{"compound": "SnO", "space_group": "P63mc", "method": "DD-RSH-CAM", "calculated min. direct gap [eV]": 2.557, "lab value": "SnO (P4/nmm): smallest direct gap 2.27 eV"}